Computed values

Hg2SnPbS2 (Pm) / rev-vdW-DF2 / energy of mixing from HgSnS and HgPbS in the P3m1 structure -3.472 meV/atom